[DD-r2SCAN] monoclinic HfO2 in P21/c, W on Hf's site, in its lowest form at each charge (remark: not checked against measurements): relaxation volume for q = +1, EF at the VBM = -5.0 Å3, relaxation volume at charge +1, Fermi level at the bottom of the conduction band = -3.8 Å3
[DD-r2SCAN] 4H-silicon carbide, point defect C_Si, energetically preferred configuration in each charge state (remark: not checked against measurements): V_rel (q = 0) = -9.8 Å3, formation energy sensitivity to equibiaxial tensile strain in the (001) plane for the defect with charge 0, ∂E_form/∂ε = 262 meV/%, slope of defect formation energy vs. axial tensile strain, uniaxial stress in the [100] direction, q = 0 = 105 meV/%
[r2SCAN (VASP)] Si in Fd-3m, Se on Si's site at the intrinsic stacking fault on (111), charge 0: relaxation volume far from the fault = 4.2 Å3
[DD-r2SCAN] alpha-alumina in R-3c, (C_O–H_i) defect complex, energetically preferred configuration in each charge state (remark: not checked against measurements): V_rel (q = 0) = 6.4 Å3
[r2SCAN] wurtzite aluminum nitride, point defect Zn_Al, energetically preferred configuration in each charge state (remark: not checked against measurements): relaxation volume for q = -1, EF at the VBM = 3.9 Å3, relaxation volume at charge -1, Fermi level at the bottom of the conduction band = -2.8 Å3, sensitivity of the defect formation energy to biaxial tensile strain in the (001) plane, charge state -1, electron chemical potential at the VBM = -173 meV/%, rate of change of formation energy with axial tensile strain, stress applied along [100] only, charge -1, electron chemical potential at the valence band maximum = -62 meV/%